compound; space group; lab value; theory; remark; formation energy per atom [eV per atom]
Cd₃MgS₂SeTe; Amm2, orthorhombic; -; PBEsol; -; -0.67
In₂NiY; Cmcm, orthorhombic; -; AM05; -; -0.44
CuAu; P-3m1; CuAu (phase not stated): formation enthalpy = -4.46 kcal/mol (298.15 K); r2SCAN; -; 0.05
Cd₂MgO₃; Immm, orthorhombic; -; MACE-MPA-0 (machine-learned potential); -; -1.65
BeHgS₄Zn₂; R3m, rhombohedral; -; r2SCAN+rVV10; -; -0.83
3R-tantalum carbosulfide; -; -; vdW-DF3-opt2; -; -1.08
CdCuMgPbTe₄; P2/m, monoclinic; -; PBEsol; -; -0.25
Ba₃GeOS₄; R3m, rhombohedral; -; HSE06; doubtful: it includes the strain energy of another functional's geometry; -1.87
As₂In₄NSb; I-4, tetragonal; -; LAK; doubtful: it includes the strain energy of another functional's geometry; -0.20
CMo₂N₃Ta₂; Pmm2, orthorhombic; -; vdW-DF-cx; doubtful: it includes the strain energy of another functional's geometry; -0.78
AlCd₂NaSSe₃; Cm, monoclinic; -; HSE06; -; -0.99
CNNbRu; Amm2, orthorhombic; -; PET-OMat-S (machine-learned potential); -; -0.08
Li2RaPbSe4; I-42m; -; r2SCAN+SOC; -; -1.21
CdK₂O₄Zr; I-4, tetragonal; -; LDA; -; -2.26
Al₂Cu₃GaS₆; C2/m, monoclinic; -; HSE06; -; -0.76
In₄NSb₃; R3m, rhombohedral; -; PET-OMAD-S (machine-learned potential); -; 0.20